DFT results

With PBEsol, we obtain for IrSrF₆ in R-3 a transverse speed of sound in a polycrystal of 1.289 km/s and an elastic Debye temperature of 157.3 K.
With SevenNet-0 (machine-learned potential), we obtain for ZrHfLa₂N₂O₄ in C2 a transverse speed of sound in a polycrystal of 3.118 km/s and an elastic Debye temperature of 427.5 K.
With PET-OMAD-S (machine-learned potential), we obtain for Hf3TiRh4As4 in P-43m a transverse speed of sound in a polycrystal of 2.409 km/s and an elastic Debye temperature of 308.8 K.
With MACE-MPA-0 (machine-learned potential), we obtain for Cr8AlIn in P-1 (remark: not the ground state) a transverse speed of sound in a polycrystal of 3.510 km/s and an elastic Debye temperature of 495.3 K.
With PBEsol, we obtain for AuRbSeSO₈ in P1 a transverse speed of sound in a polycrystal of 1.255 km/s and an elastic Debye temperature of 164.9 K.
With N12, we obtain for B3PAsSb in P3m1 a transverse speed of sound in a polycrystal of 4.828 km/s and an elastic Debye temperature of 654.1 K.
With PET-OMat-S+D3(BJ) (machine-learned potential), we obtain for Zn₄Mg₄Se₃S₅ in P1 a transverse speed of sound in a polycrystal of 2.455 km/s and an elastic Debye temperature of 292.8 K.
Calculations on Au₄Ca₃SrP₄ in C2/m with PET-OMat-S (machine-learned potential) yield a transverse speed of sound in a polycrystal of 2.141 km/s and an elastic Debye temperature of 254.7 K.
Calculations on BaCaGeBi in Pmmm with PBEsol yield a transverse speed of sound in a polycrystal of 1.827 km/s and an elastic Debye temperature of 194.3 K.
With PBEsol, we obtain for GaCd₂AgTe₄ in Pmn2₁ a transverse speed of sound in a polycrystal of 1.614 km/s and an elastic Debye temperature of 170.1 K.
Calculations on Zn₂Mg₄GeO₈ in I4/mmm with PBEsol yield a transverse speed of sound in a polycrystal of 4.360 km/s and an elastic Debye temperature of 668.4 K.
With PET-OMAD-S (machine-learned potential), we obtain for Y₆P₃Te₂S in C2/m a transverse speed of sound in a polycrystal of 3.051 km/s and an elastic Debye temperature of 350.8 K.
With MACE-MPA-0 (machine-learned potential), we obtain for Ag₂Y₂TeSSe₂ in Cm a transverse speed of sound in a polycrystal of 2.056 km/s and an elastic Debye temperature of 232.0 K.
With AM05, we obtain for Ca₂SiGeO₆ in Fm-3m a transverse speed of sound in a polycrystal of 5.493 km/s and an elastic Debye temperature of 844.5 K.
With r2SCAN, we obtain for Co₂BaSb₂ in I4/mmm a transverse speed of sound in a polycrystal of 2.123 km/s and an elastic Debye temperature of 246.5 K.
Calculations on AgPd₃Ni in C2/c with EAM (force field) yield a transverse speed of sound in a polycrystal of 2.009 km/s and an elastic Debye temperature of 276.3 K.
With PBEsol, we obtain for EuAl2GaSi in I4mm a transverse speed of sound in a polycrystal of 2.324 km/s and an elastic Debye temperature of 291.2 K.
Calculations on Pt₂Ta₅V in P-4m2 with PBEsol yield a transverse speed of sound in a polycrystal of 2.489 km/s and an elastic Debye temperature of 326.0 K.
With MACE-MPA-0 (machine-learned potential), we obtain for GaAlY₆CN in F-43m a transverse speed of sound in a polycrystal of 3.562 km/s and an elastic Debye temperature of 416.3 K.
Calculations on Ge4TeSeS4 in P1 with PBEsol yield a transverse speed of sound in a polycrystal of 1.214 km/s and an elastic Debye temperature of 126.7 K.
With PET-MAD-S 1.6 (machine-learned potential), we obtain for Tl₃Ag₃TeSe₅ in Cm a transverse speed of sound in a polycrystal of 1.550 km/s and an elastic Debye temperature of 179.2 K.
With PET-OMAD-S (machine-learned potential), we obtain for Hg₂ZnCdSe₃Te in Cm a transverse speed of sound in a polycrystal of 1.520 km/s and an elastic Debye temperature of 166.9 K.
With PBEsol, we obtain for MgCdHgS3 in Imm2 a transverse speed of sound in a polycrystal of 1.849 km/s and an elastic Debye temperature of 214.7 K.
Calculations on SrCaLa4In2N2 in I4/mmm with HISS yield a transverse speed of sound in a polycrystal of 2.880 km/s and an elastic Debye temperature of 316.3 K.